DFT results

C₁₀H₆Cl₂N₂S₂ (P1̄) (1 GPa) was studied in optB88-vdW (remark: doubtful), where its reciprocal of the direction-averaged inverse hole effective mass equals 6.040 m0.

TaTi₄W₅ (P4/mmm) was studied in DFT (r2SCAN) (remark: doubtful), where its shear modulus (VRH average) equals 43.36 GPa, its Young's modulus (Voigt–Reuss–Hill average) equals 121.7 GPa, its ν_VRH equals 0.403, its longitudinal sound velocity vl (polycrystalline) equals 4.469 km/s, its S-wave velocity of the polycrystalline material equals 1.802 km/s and its θD from the mean sound velocity equals 240.8 K.

U₂PN₂ (P3̄m1) was studied in DFT (PBEsol) (remark: doubtful: the cells may be in different spin or electronic states, so their differences needn't come from the stated change), where its B0 equals 158 GPa.

Ca₃Au₂Mg₂Sb₄ (P3̄m1) was studied in DFT (LDA), where its computed band gap equals 0.00 eV.